BLYP gives the (100) surface of Hf2Al (space group I4/mcm) (16.9 Å film) (remark: doubtful: it includes the strain energy of another functional's geometry) a surface energy per unit area of 1.66 J m⁻².